Calculated properties

- gaseous Rh(CNMe)⁺, triplet, cation of: (methyl isocyanide)rhodium: PBE0-D3(BJ)//ωB97X-D3(BJ) (remark: the singlet is spin-contaminated, so the true gap is probably about twice this) S–T gap E_singlet − E_triplet (without ZPVE) 0.25 eV
- gaseous NbF3, name: niobium trifluoride: ωB97M-V//ωB97X-D3(BJ) (remark: the singlet is spin-contaminated, so the true gap may differ much; a ground state's spin is unsure) S–T gap E_singlet − E_triplet (without ZPVE) 0.06 eV